Simulation summary

Calculations on Zn on Al's site near the interface of amorphous Al2O3 on amorphous InGa3Zn2O8 (0.2 Å into the amorphous InGa3Zn2O8 from interface 1, at a site bonded to 5 O) with HSE06 hybrid DFT (remark: one site in one model; shallow levels aren't counted) yield a lowest-formation-energy charge state with the Fermi level at the valence band edge of amorphous InGa$_{3}$Zn$_{2}$O$_{8}$ of 1 e and a thermodynamically stable charge state for E$_{F}$ at the a-InGa$_{3}$Zn$_{2}$O$_{8}$ CBM of -1 e.